Q: What does r²SCAN give for Mo2Ni3P in P6_3/mmc, no. 194?
A: The K0 is 272 GPa.

Task: estimate the r²SCAN result for MoCoGa in I4mm, no. 107.
Answer: K0 191 GPa